Computed values

LC-ωPBE-D3(BJ)/SMD//B3LYP-D4 with no outer waters run on formation of [TiO(C2H3O2)2(OH)2]²⁻ and 2 H2O from [TiO(C2H3O2)(OH)3(H2O)]²⁻ and C2H4O2 in aqueous solution, ligand, in any protonation state: acetate (remark: not checked against measurements, and ωB97M-V/SMD's mean absolute error on binding constants is 9.3 log units) finished: base-10 logarithm of the equilibrium constant at 25 °C = 8.7
r2SCAN-D4/SMD//B3LYP-D4 with no outer waters run on aqueous speciation reaction [RuO(OH)4] + C2H5NO2 = [RuO3(C2H5NO2)(H2O)] + H2O, ligand, in any protonation state: glycinate (remark: not checked against measurements, and ωB97M-V/SMD's mean absolute error on binding constants is 9.3 log units) finished: base-10 logarithm of the equilibrium constant at 25 °C = -0.8
ωB97M-V/SMD//B3LYP-D4 with 12 explicit outer waters plus a DLPNO-CCSD(T) correction found without them run on the aqueous equilibrium [Ge(OH)5]⁻ + C2H4O3 ⇌ [Ge(C2H2O3)(OH)3]⁻ + 2 H2O, ligand, in any protonation state: glycolate (remark: not checked against measurements, and ωB97M-V/SMD's mean absolute error on binding constants is 2.5 log units) finished: base-10 logarithm of the equilibrium constant at 25 °C = 11.1
LC-ωPBE-D3(BJ)/SMD//B3LYP-D4 with no outer waters run on aqueous [WO3(OH)]⁻ + C2H5NO2 ⇌ [WO2(C2H4NO2)(OH)2]⁻, ligand, in any protonation state: acetohydroxamate (remark: not checked against measurements, and ωB97M-V/SMD's mean absolute error on binding constants is 9.3 log units) finished: base-10 logarithm of the equilibrium constant at 25 °C = 3.5
PBE0-D3(BJ)/SMD//B3LYP-D4 with no outer waters run on complexation of aqueous Pt(OH)4(H2O)2 by C2H5NO2 to form Pt(C2H4NO2)(OH)3(H2O) plus 2 H2O, ligand, in any protonation state: glycinate (remark: not checked against measurements, and ωB97M-V/SMD's mean absolute error on binding constants is 9.3 log units) finished: base-10 logarithm of the equilibrium constant at 25 °C = 17.5
ωB97M-V/C-PCM//B3LYP-D4 with no outer waters run on aqueous speciation reaction [Ge(OH)4] + C9H7NO = [Ge(C9H6NO)(OH)3] + H2O, ligand, in any protonation state: 8-hydroxyquinolinate (remark: not checked against measurements, and ωB97M-V/SMD's mean absolute error on binding constants is 9.3 log units) finished: base-10 logarithm of the equilibrium constant at 25 °C = 1.8
ωB97M-V/SMD//B3LYP-D4 with 12 explicit outer waters run on the aqueous equilibrium [Zr(C2H5NO2)(OH)2(H2O)4]²⁺ + C2H5NO2 ⇌ [Zr(C2H4NO2)(C2H5NO2)(OH)(H2O)3]²⁺ + 2 H2O, ligand, in any protonation state: glycinate (remark: not checked against measurements, and ωB97M-V/SMD's mean absolute error on binding constants is 2.5 log units) finished: base-10 logarithm of the equilibrium constant at 25 °C = 4.4, standard Gibbs free energy of reaction at 25 °C = -25.0 kJ/mol
ωB97M-V/C-PCM//B3LYP-D4 with no outer waters run on the aqueous equilibrium [MoO2(C3H2O4)(OH)(H2O)]⁻ + C3H4O4 ⇌ [MoO2(C3H2O4)(C3H3O4)(H2O)]⁻ + H2O, ligand, in any protonation state: malonate (remark: not checked against measurements, and ωB97M-V/SMD's mean absolute error on binding constants is 9.3 log units) finished: base-10 logarithm of the equilibrium constant at 25 °C = 0.1
r2SCAN-D4/SMD//B3LYP-D4 with 12 explicit outer waters run on reaction [TeO(OH)5]⁻(aq) + C4H6O6(aq) ⇌ [Te(C4H3O6)(OH)4]⁻(aq) + 2 H2O, ligand, in any protonation state: L-tartrate (remark: not checked against measurements, and ωB97M-V/SMD's mean absolute error on binding constants is 2.5 log units) finished: base-10 logarithm of the equilibrium constant at 25 °C = 5.2
PBE0-D3(BJ)/SMD//B3LYP-D4 with no outer waters run on the aqueous equilibrium [Hf(OH)4(H2O)2] + C7H6O3 ⇌ [Hf(C7H4O3)(OH)2(H2O)3] + H2O, ligand, in any protonation state: salicylate (remark: not checked against measurements, and ωB97M-V/SMD's mean absolute error on binding constants is 9.3 log units) finished: base-10 logarithm of the equilibrium constant at 25 °C = 3.9
ωB97M-V/C-PCM//B3LYP-D4 with no outer waters run on formation of [Hf(C7H4O3)(OH)4]²⁻ and 2 H2O from [Hf(OH)6]²⁻ and C7H6O3 in aqueous solution, ligand, in any protonation state: salicylate (remark: not checked against measurements, and ωB97M-V/SMD's mean absolute error on binding constants is 9.3 log units) finished: base-10 logarithm of the equilibrium constant at 25 °C = 17.2
PBE0-D3(BJ)/SMD//B3LYP-D4 with no outer waters run on the aqueous equilibrium [MoO3(OH)]⁻ + C4H6O5 ⇌ [MoO2(C4H4O5)(OH)(H2O)]⁻, ligand, in any protonation state: L-malate (remark: not checked against measurements, and ωB97M-V/SMD's mean absolute error on binding constants is 9.3 log units) finished: base-10 logarithm of the equilibrium constant at 25 °C = 1.9
ωB97M-V/SMD//B3LYP-D4 with no outer waters run on aqueous speciation reaction [CrO2(OH)2] + C4H6O6 = [CrO2(C4H5O6)(OH)] + H2O, ligand, in any protonation state: L-tartrate (remark: not checked against measurements, and ωB97M-V/SMD's mean absolute error on binding constants is 9.3 log units) finished: base-10 logarithm of the equilibrium constant at 25 °C = -1.7, standard Gibbs free energy of reaction at 25 °C = 9.5 kJ/mol